compound; symmetry; case; method; remark; result
(110) Ag1 Co1 Cu4 surface; P4mm, No. 99; 3.7 Å slab; EAM (force field); -; surface energy γ 1.50 J/m2
Sr2Au4AgGa3; C222; neutral Ag-on-Ga antisite (4-fold site), 30-atom cell, from the pure elements; r²SCAN+SOC; doubtful: it includes the strain energy of another functional's geometry; energy of formation 0.32 eV
N3 Nb1 Ta2; P63/mmc, No. 194; V_Nb (q = 0) center, supercell size: 48 atoms, reference: pure elements; PBEsol; -; energy of formation 3.24 eV
(100) Bi2 F2 O1 Sr2 Ti2 surface; I4/mmm, No. 139; 6.1 Å slab; r2SCAN; -; surface energy γ 0.93 J/m2
Ga3 Hf3 Sb3 Ti7; P-62m, No. 189; As_Sb center, 1 of 6 replaced; r2SCAN; -; ΔE_sub -1.13 eV
(110) rutile vanadium dioxide surface; -; 6.4 Å slab; PBEsol+SOC; -; net magnetization 0.33 μ_B/atom
Al2 As6 Ga3 In1; P1, No. 1; -; r2SCAN; -; "unit cell dimension a 4.058 angstrom; b lattice parameter 7.040 angstrom; unit cell dimension c 10.75 angstrom"
Cu8TiPt2; Cm; -; EAM (force field); -; cell volume per atom 12.3 A^3/atom
Ca2 Ge4 Ni1 Pt3; P-4m2, No. 115; Ni_Pt (q = 0) center (5-fold site), 30-atom simulation cell; r²SCAN+rVV10; -; average DOS within approximately ±0.4 eV of the Fermi level 0.471 states/eV per atom
B1 Ga4 In1 P6; P3m1, No. 156; Sn_P center (site 5 of 6), 1 of 24 replaced; PET-OMat-S (machine-learned potential); -; ΔE_sub 2.28 eV
Ga1 Pt1 V1; Cmcm, No. 63; -; mBEEF; -; "average DOS within approximately ±0.4 eV of the Fermi level 0.569 states/eV per atom; max. atomic spin moment ms 2.076 Bohr magnetons"
CaY2Ag6; P6/mmm; -; PBEsol; -; lowest ω_opt(Γ) (< 0 if imaginary) 62.37 cm⁻¹
Au5Ag; Cmmm; (100) surface, 12.4 Å film; SOGGA; -; average DOS within approximately ±0.2 eV of the Fermi level 0.283 states/eV per atom
Cu2 Ni3 Ti1; Imm2, No. 44; -; optB88-vdW; -; "average DOS within approximately ±0.4 eV of the Fermi level 0.772 states/eV per atom; enthalpy of mixing ΔH_mix from the F-43m end members TiCu5 and TiNi5 6.665 meV/atom"
Ag4 Ga1 Sn3 Sr2; C222, No. 21; La_Sr center, 1 of 6 replaced; HSE06; -; ΔE_sub -0.79 eV
ordered Ge0.375Sn0.625; Fmm2, No. 42; -; OFR2; -; calculated bandgap 0.00 eV
Ba2 Sb1 Te5; I4mm, No. 107; As_Sb center, 1 of 4 replaced; optB88-vdW; -; average DOS within approximately ±0.4 eV of the Fermi level 0.280 states/eV per atom
In3Se2S2; C2/m; (110) surface, 7.4 Å film; PBEsol+D3(BJ); -; work function 5.05 eV
lanthanum vanadate (LaVO4); I41/a, No. 88; O_i (q = 0) center, supercell size: 48 atoms, reference: pure elements; r2SCAN; -; energy of formation 1.45 eV
(110) Al4 Ni1 Zn1 surface; I41/amd, No. 141; 10.2 Å slab; r2SCAN; -; surface energy γ 1.44 J/m2
Al5 Ru1 Ti1; P4/mmm, No. 123; Nb_Ti center, 1 of 4 replaced; HSE06; -; average DOS within approximately ±0.4 eV of the Fermi level 0.307 states/eV per atom
Cs2 Pb2 S1 Te2; C2/m, No. 12; -; GAM; doubtful: it includes the strain energy of another functional's geometry; formation energy per atom -0.62 eV atom⁻¹
Al2Ge2O7; P21/c; (010) surface, 9.6 Å film; TASK; -; E_vac − E_CBM 3.16 eV
(100) Pd1 Sb2 Ti5 surface; I4/mcm, No. 140; 10.4 Å slab; r²SCAN+SOC; doubtful: it includes the strain energy of another functional's geometry; surface energy γ 1.49 J/m2